CdZnSeTe (Cc), (010) surface, 12.9 Å film | HISS | calculated smallest direct gap: 2.566 eV